DFT results

* Si-N bond breaking by H₂PO₄⁻ (aqueous, SiO_xN_y cluster model Si(OSiH₃)₂(NH₂)-NHSiH₃), 3 additional explicit water molecules, 1 M etchant, associative mechanism: LC-ωPBE-D3(BJ)/SMD//B3LYP-D4 (remark: this method missed its lab check) G(reactant complex) − G(separated reactants) at 25 °C 13.4 kJ/mol, Gibbs free energy of the first intermediate (adduct) relative to the separated reactants at 25 °C -23.4 kJ/mol, relative Gibbs energy of TS2 (hydrogen transfer, 25 °C, separated reactants as zero) 9.5 kJ/mol, Gibbs free energy change from the separated reactants to the second intermediate, an adduct, at 25 °C -1.4 kJ/mol, ΔG(separated reactants → Si-N cleavage TS3) at 25 °C 24.4 kJ/mol, ΔG(separated reactants → product complex) at 25 °C -56.9 kJ/mol
* aqueous cleavage of the Si-B bond of SiF3-BH3⁻ (a cluster model of boron-doped silicon) by HF, 3 additional explicit water molecules, 1 M etchant, associative mechanism: PBE0-D3(BJ)/SMD//B3LYP-D4 (remark: this method missed its lab check) G(reactant complex) − G(separated reactants) at 25 °C 29.4 kJ/mol, Gibbs free energy of the first intermediate (adduct) relative to the separated reactants at 25 °C 80.1 kJ/mol, relative Gibbs energy of TS2 (hydrogen transfer, 25 °C, separated reactants as zero) 120.1 kJ/mol, Gibbs free energy change from the separated reactants to the second intermediate, an adduct, at 25 °C 0.8 kJ/mol, ΔG(separated reactants → Si-B cleavage TS3) at 25 °C 31.6 kJ/mol, ΔG(separated reactants → product complex) at 25 °C -38.1 kJ/mol
* Si–N bond rupture upon NH₃ attack on the silicon nitride model compound Si(OH)₃-NH₂ in aqueous media, 3 additional explicit water molecules, 1 M etchant, associative mechanism: r2SCAN-D4/SMD//B3LYP-D4 (remark: this method missed its lab check) G(reactant complex) − G(separated reactants) at 25 °C 5.3 kJ/mol, Gibbs free energy of the first transition state (Si-N bond formation) relative to the separated reactants at 25 °C 41.6 kJ/mol, free energy of the adduct intermediate relative to the isolated reactants at 25 °C 24.5 kJ/mol, Gibbs free energy change ΔG on going from the separated reactants to the second TS (Si–N scission) at 25 °C 42.2 kJ/mol, ΔG(separated reactants → product complex) at 25 °C -6.0 kJ/mol
* the aqueous cleavage of the In-O bond of In(OH)2(H2O)-OSn(OH)3 (a cluster model of an oxide of In, Ga, Zn or Sn, such as IGZO or ITO) by H2O2 (keeping its O-O bond), 3 further explicit waters, etchant at 1 mol/L, a path on which the metal first binds the new group: r2SCAN-D4/SMD//B3LYP-D4 (remark: this method missed its lab check; includes the metal's uptake of water; the metal may hold too few waters; forms with a further bridge, which can be much lower, were left out) G(reactant complex) − G(separated reactants) at 25 °C -106.8 kJ/mol, Gibbs free energy of the first transition state (In-O bond formation) relative to the separated reactants at 25 °C -80.4 kJ/mol, ΔG(separated reactants → intermediate) at 25 °C, with the bond still intact and a new ligand other than water on the metal -106.0 kJ/mol, Gibbs free energy change ΔG on going from the separated reactants to the second TS (In–O scission) at 25 °C -59.0 kJ/mol, ΔG(separated reactants → product complex) at 25 °C -76.3 kJ/mol
* Si–O bond cleavage in SiF₃-OSiH₃ (a cluster model of SiO₂) by H₃PO₄ in aqueous solution, 1 extra explicit H2O, 1 M etchant, associative mechanism: r2SCAN-D4/SMD//B3LYP-D4 (remark: this method missed its lab check) G(reactant complex) − G(separated reactants) at 25 °C 22.3 kJ/mol, Gibbs free energy of the first intermediate (adduct) relative to the separated reactants at 25 °C 12.7 kJ/mol, ΔG of TS2 vs. separated reactants (Si–O formation, 25 °C) 40.7 kJ/mol, Gibbs free energy change from the separated reactants to the second intermediate, an adduct, at 25 °C 32.0 kJ/mol, Gibbs free energy change for forming the third intermediate (adduct) from the isolated reactants at 25 °C 35.7 kJ/mol, G_rel of the 4th TS (H transfer, 25 °C, zero at separated reactants) 42.2 kJ/mol
* wet-chemical scission of the organosilicate low-k model compound Si(OSiH₃)(CH₃)₂–OSiH₃ at its Si–O bond by HF combined with HCl in aqueous medium, reactants plus 3 explicit H2O, preformed etchant complex conc. 1 M, associative mechanism: ωB97M-V/SMD//B3LYP-D4 (remark: this method missed its lab check) G(reactant complex) − G(separated reactants) at 25 °C 29.4 kJ/mol, Gibbs free energy of the first transition state (Si-F bond formation and 3 H transfers) relative to the separated reactants at 25 °C 76.5 kJ/mol, free energy of the adduct intermediate relative to the isolated reactants at 25 °C 65.1 kJ/mol, ΔG(separated reactants → product complex) at 25 °C 17.4 kJ/mol
* wet-chemical oxidation of the Ge-Si bond of the SiGe model cluster GeH₃-SiH₃ by AcOOH with HF in water, one-step oxidation mechanism, with 3 additional explicit waters, etchant as a preformed complex at 1 M: r2SCAN-D4/SMD//B3LYP-D4 (remark: this method missed its lab check) G(reactant complex) − G(separated reactants) at 25 °C 28.1 kJ/mol, TS free energy vs. isolated reactants (Ge-O and Si-O made, Ge-Si and O-O broken, with H transfer) at 25 °C 74.6 kJ/mol, ΔG(separated reactants → product complex) at 25 °C -398.4 kJ/mol
* aqueous cleavage of the Si-N bond of SiCl(OH)2-NHSiH3 (a cluster model of nitride with leftover Cl) by HF2⁻, 3 additional explicit water molecules, 1 M etchant, associative mechanism: r2SCAN-D4/SMD//B3LYP-D4 (remark: this method missed its lab check) G(reactant complex) − G(separated reactants) at 25 °C -2.4 kJ/mol, free energy of the adduct intermediate relative to the isolated reactants at 25 °C -13.9 kJ/mol, Gibbs free energy change ΔG on going from the separated reactants to the second TS (Si–N scission) at 25 °C -9.0 kJ/mol, ΔG(separated reactants → product complex) at 25 °C -56.5 kJ/mol